DFT results

- rhombohedral AsP3 (R3m), neutral P vacancy defect (site 3 of 3), As-rich limit, 64-atom supercell: optB86b-vdW (remark: doubtful: it includes the strain energy of another functional's geometry) formation energy 1.3 eV
- triclinic BiO10SbSr2V2 (P1): PET-OMat-S+D3(BJ) (machine-learned potential) G_H 27.02 GPa, VRH-averaged elastic modulus E 65.94 GPa, largest normal-mode wavenumber at the simulation cell's Brillouin-zone center 864.1 cm-1, energy of mixing ΔE_mix (reference states: SrBiVO5 and SrSbVO5, both in space group P-1) -2.787 meV atom⁻¹, Poisson's ratio (Voigt–Reuss–Hill average) 0.220, longitudinal wave speed c_L in a polycrystal 3.839 km/s
- Mn5Si3-type pentaniobium trisilicide, Li-on-Si substitution, 1-in-12 replacement: DFT (r2SCAN) a-axis lattice constant 7.548 Å, c lattice constant 5.237 Å, doped-site bond distance d_avg, averaged over the 11 nearest neighbours 2.768 Å, relative variation of the volume per atom 0.014 %
- hexagonal Al3Ga2Mg3Pd (10-10) surface (P-62m), 11.9 Å thick layer: DFT (PBEsol) surface energy γ 1.1 J/m^2
- rhombohedral BPt6SbSr2 (R-3m), P-on-B substitution, 1-in-4 replacement: r2SCAN+rVV10 substitution energy 0.3 eV
- monoclinic Ge3Se4 (010) surface (C2/m), 9.3 Å thick layer: PBEsol+D3(BJ) near-Fermi-level density of states (DOS, window half-width ≈ 0.2 eV) 0.292 states/eV per atom
- rhombohedral InSTi2 (R3m): PET-OMAD-S (machine-learned potential) volume 17 Å³ per atom
- trigonal SSe7TaW3 (P3m1), neutral Se vacancy defect (site 6 of 7), 36-atom cell, μ_i = μ_i(pure element): r2SCAN+rVV10 formation energy 3.4 eV
- tetragonal AgCu2I4 (I-4), neutral Cu-on-Ag antisite defect, 35-atom supercell: DFT (r2SCAN) near-Fermi-level density of states (DOS, window half-width ≈ 0.4 eV) 0.767 states/eV per atom
- monoclinic ordered In0.25Al0.75P (010) surface (Cm), 7.9 Å thick layer: DFT (LDA) (remark: doubtful: it includes the strain energy of another functional's geometry) surface energy γ 0.9 J/m^2
- tetragonal CoNi5 (101) surface (P4/mmm), 11.9 Å thick layer: CHGNet 0.3.0 (machine-learned potential) surface energy γ 2.0 J/m^2
- V8Au (I4/mmm): MACE-MPA-0 (machine-learned potential) elastic tensor component C44 45.04 GPa, Poisson's ratio (Voigt–Reuss–Hill average) 0.366, longitudinal wave speed c_L in a polycrystal 5.388 km/s, transverse sound velocity v_t of the polycrystalline aggregate 2.477 km/s, elastic Debye temperature θ_D 346.3 K
- Al3Mn, (100) slab, thickness ≈ 9 Å, In substituted for the outermost Al: DFT (PBEsol) net magnetization 0.2 Bohr magnetons per atom
- hexagonal Co3Mo4 (P6/mmm): hybrid DFT (HSE06) elastic tensor component C33 624.3 GPa, elastic tensor component C44 129.1 GPa, Poisson's ratio (Voigt–Reuss–Hill average) 0.372
- monoclinic Au2Cu3Ni4 (C2/m): DFT (r2SCAN) volume 12 Å³ per atom
- monoclinic Au2Ni4Sn7 (001) surface (C2/m), 8.2 Å thick layer: DFT (PBEsol) WF 4.7 eV
- monoclinic ordered W0.5Mo0.5S1.25Se0.75 (Cm), Sb-on-S substitution (site 5 of 5), 10% Sb-doped: r2SCAN+D3(BJ) (remark: doubtful: the moment doesn't fit the electron count, so bands are partly filled on this k-mesh) total spin magnetic moment of the cell 0.864 μB, largest single-site spin moment (m_max) 0.145 μB
- monoclinic HfO6V2 (110) surface (C2/m), 6.5 Å thick layer: hybrid DFT (HSE06) calculated band gap 2.5 eV
- orthorhombic Bi2S4Sr (Cmcm), As-on-S substitution (next to 4 Bi), 1-in-16 replacement: TM (remark: doubtful: differences from other cells or methods may come from unequal k-meshes, smearings or other settings) largest single-site spin moment (m_max) 0.326 μB
- Ba6IrO2 (C2/m): DFT (PBEsol) near-Fermi-level density of states (DOS, window half-width ≈ 0.4 eV) 0.667 states/eV per atom
- cubic NiSbTe (001) surface (P2_13), 12.5 Å thick layer: N12 near-Fermi-level density of states (DOS, window half-width ≈ 0.2 eV) 0.522 states/eV per atom
- tetragonal PdRu3Sc4 (P4/mmm), neutral Ru vacancy defect (site 3 of 3), 32-atom supercell: r2SCAN-L near-Fermi-level density of states (DOS, window half-width ≈ 0.4 eV) 0.527 states/eV per atom
- SnMoSe3Te (Pm), sheet, 1 layer: DFT (LDA) (remark: doubtful) WF 5.6 eV
- HfTiNi2SiGe (Cm): mBEEF (remark: doubtful: it includes the strain energy of another functional's geometry) energy of mixing ΔE_mix (reference states: HfTiNi2Si2 and HfTiNi2Ge2, both in space group R3m) -0.167 meV atom⁻¹